DFT results

## CoNi₃Ge₂Si₂ (space group Pm)
DFT-LDA results
remark: doubtful: it includes the strain energy of another functional's geometry
energy of formation: -0.43 eV/atom

## Hg₂SSe (space group Cm)
PET-OMAD-S (machine-learned potential) results
energy of formation: -0.19 eV/atom

## Bi₂SSe₂, two-dimensional crystal
DFT (PBE) results
energy of formation: -0.39 eV/atom

## Pb2Ag2CTe (space group P-6m2)
DFT (PBE) results
remark: doubtful: it includes the strain energy of another functional's geometry
energy of formation: 0.78 eV/atom

## Sn5C3 (space group Cm)
rSCAN results
remark: doubtful: it includes the strain energy of another functional's geometry
energy of formation: 0.92 eV/atom

## GeSi₉ (space group Imm2)
DFT (PBEsol) results
energy of formation: 0.00 eV/atom

## NbWV₂Se₈ (space group Imm2)
DFT (PBEsol) results
energy of formation: -0.48 eV/atom

## BiSbSeTe2 (space group Imm2)
PET-MAD-S 1.6 (machine-learned potential) results
energy of formation: -0.05 eV/atom

## MnFe2CoNi8 (space group Pmm2)
PET-OMat-S (machine-learned potential) results
energy of formation: -0.09 eV/atom

## InAl4As3Sb2 (space group R3m)
DFT (PBEsol) results
energy of formation: -0.23 eV/atom

## TiVC (space group P3m1)
PET-OMat-S (machine-learned potential) results
energy of formation: -0.57 eV/atom

## C₃Si₅ (space group Amm2)
MACE-MPA-0 (machine-learned potential) results
energy of formation: 0.34 eV/atom

## GeBi₂Te₄ (space group I-4m2)
DFT-LDA results
energy of formation: 0.00 eV/atom
experiment: GeBi2Te4 (R-3m): formation enthalpy = -149.8 kJ/mol (298 K, EMF)

## Ge₂MnTe₄, two-dimensional crystal
rev-vdW-DF2 results
energy of formation: -0.06 eV/atom

## MoWS₂Se₂ (space group P3m1)
r2SCAN meta-GGA results
remark: doubtful: it includes the strain energy of another functional's geometry
energy of formation: -0.81 eV/atom

## Ge₃TiO₈ (space group Cmmm)
DFT (PBE) results
energy of formation: -1.45 eV/atom

## KHgSb (space group P6₃/mmc)
DFT (PBEsol) results
energy of formation: -0.36 eV/atom

## TiCoNiSi6 (space group P3m1)
PET-OMat-S (machine-learned potential) results
energy of formation: -0.37 eV/atom

## HgCdS₂ (space group P4/mmm)
DFT (PBEsol) results
energy of formation: -0.29 eV/atom

## Y₂Ga₃N₅ (space group R-3m)
AM05 results
energy of formation: -0.83 eV/atom

## H₂Hg₂SiO₅ (space group Imm2)
DFT (PBEsol) results
energy of formation: -1.24 eV/atom

## CdZn₃O₄ (space group Pm)
MACE-MPA-0 (machine-learned potential) results
energy of formation: -1.44 eV/atom

## NaAu2N (space group P4/mmm)
MACE-MPA-0 (machine-learned potential) results
energy of formation: 0.29 eV/atom

## tetragonal BaTiO₃ (space group P4mm)
SevenNet-l3i5+D3(BJ) (machine-learned potential) results
energy of formation: -3.18 eV/atom
experiment: formation enthalpy = -1659.8 kJ/mol (298 K)